{"compound": "Ca2P3Rh7Sc", "space_group": "No. 119", "system": "neutral P vacancy (4-fold site), 26-atom simulation cell, with respect to the elemental phases", "method": "vdW-DF2", "remark": "doubtful: it includes the strain energy of another functional's geometry", "formation energy [eV]": 0.9}
{"compound": "CrMnSi2Y", "space_group": "No. 119", "system": "Fe replacing Mn, 1-in-5 replacement", "method": "DFT-PBEsol", "remark": "doubtful", "substitution energy [eV]": -0.5}
{"compound": "Sn7Ge2Si7", "space_group": "P2", "method": "DFT-HSE06", "density of states within about 0.4 eV of the Fermi level [states/eV per atom]": 0.013}
{"compound": "Fr2SnI4", "system": "(100) film, about 12 Å thick (on the ordered crystal's own axes), with Cl for the outermost I", "method": "SCAN+rVV10", "calculated smallest direct gap [eV]": 1.697}
{"compound": "LuO3Sc", "space_group": "No. 62", "system": "(100) face, slab thickness = 8.4 Å", "method": "DFT-r2SCAN", "ionization potential [eV]": 6.0}
{"compound": "AsSc2", "space_group": "No. 189", "system": "neutral As vacancy (site 1 of 2), in the scandium-rich limit, using a cell of 27 atoms", "method": "DFT-r2SCAN", "formation energy [eV]": 1.1}
{"compound": "Ta5B2P", "space_group": "Fmmm", "system": "Sn substituting for Ta (4-fold site), 1 in 20", "method": "DFT-PBEsol", "substitution energy [eV]": 4.0}
{"compound": "L10 PtV", "system": "(110) face, slab thickness = 13.2 Å", "method": "BEEF-vdW", "calculated band gap [eV]": 0.0}
{"compound": "Sc2Co2Zn", "space_group": "Immm", "system": "(100) surface, 7.9 Å film", "method": "DFT-HSE06", "work function [eV]": 3.9}
{"compound": "Co2Ge2TiZr", "space_group": "No. 31", "method": "PET-OMat-S (machine-learned potential)", "formation energy [eV per atom]": -0.7}
{"compound": "AuSn2Sb", "space_group": "R3m", "method": "r2SCAN+rVV10", "density of states within about 0.2 eV of the Fermi level [states/eV per atom]": 0.477, "mean Fermi velocity [10⁵ m/s]": 8.898}
{"compound": "V5Ru2", "space_group": "C2/m", "system": "(100) surface, 13.9 Å film", "method": "DFT-r2SCAN", "density of states within about 0.2 eV of the Fermi level [states/eV per atom]": 0.872}
{"compound": "Ge7S3Se2Te2", "space_group": "No. 1", "system": "I replacing Te (site 2 of 2), 1-in-4 replacement", "method": "DFT-r2SCAN", "remark": "doubtful: it includes the strain energy of another functional's geometry", "substitution energy [eV]": 1.0}
{"compound": "Nb2WSi6", "space_group": "C222", "system": "Al substituting for Si (next to 2 Nb, 9 Si and 3 W), 16.7% Al", "method": "DFT-PBEsol", "density of states within about 0.4 eV of the Fermi level [states/eV per atom]": 0.331}
{"compound": "Ir2TaTi", "space_group": "No. 123", "method": "PBEsol+DMFT", "largest lasting moment of a d shell in the paramagnet [μB]": 0.089, "largest instantaneous moment of a d shell [μB]": 1.561, "mass enhancement of the quasiparticles": 1.057}
{"compound": "K3B6O10Cl", "space_group": "R3m", "system": "neutral B vacancy (3-fold site), 60-atom cell", "method": "DSH", "calculated gap between filled and empty levels [eV]": 7.056, "net spin moment of the cell [μB]": 1, "largest spin moment on one atom [μB]": 0.776}
{"compound": "CoPS", "space_group": "No. 14", "system": "(100) face, slab thickness = 10.7 Å", "expt.": "bulk CoPS (pyrite-type derivative, tetragonal): band gap 0.4 eV (298 K)", "method": "DFT-r2SCAN", "calculated band gap [eV]": 0.6}
{"compound": "MgRhZr", "space_group": "No. 129", "system": "(100) face, slab thickness = 6.5 Å", "method": "DFT-PBEsol", "surface energy [J/m²]": 1.8}
{"compound": "BaCs2S4Sn2", "space_group": "No. 12", "system": "neutral S vacancy (6-fold site), 27-atom simulation cell, with respect to the elemental phases", "method": "DFT-HSE06", "remark": "doubtful: it includes the strain energy of another functional's geometry", "formation energy [eV]": 2.2}
{"compound": "Fe2Ge2Y", "space_group": "No. 139", "system": "(100) face, slab thickness = 7.9 Å", "method": "optB88-vdW", "remark": "doubtful: it includes the strain energy of another functional's geometry", "surface energy [J/m²]": 1.8}
{"compound": "Al2NiPt", "space_group": "No. 225", "system": "(110) face, slab thickness = 10.5 Å", "method": "DFT-PBEsol", "surface energy [J/m²]": 1.5}
{"compound": "NbW2MoS8", "space_group": "Imm2", "system": "neutral S vacancy (site 3 of 4), 24-atom cell, from the pure elements", "method": "rVV10", "formation energy [eV]": 3.5}
{"compound": "CuAu-ordered CuInS2", "space_group": "No. 115", "system": "Sb replacing In, 12.5% Sb-doped", "expt.": "undoped CuInS2 (tetragonal, I-42d): band gap 1.5 eV (direct)", "method": "DFT-HSE06", "calculated widest gap near the Fermi level [eV]": 1.352, "calculated gap between filled and empty levels [eV]": 1.352}
{"compound": "V6PtNi", "space_group": "Pm-3", "method": "DFT-HSE06", "density of states within about 0.4 eV of the Fermi level [states/eV per atom]": 0.835}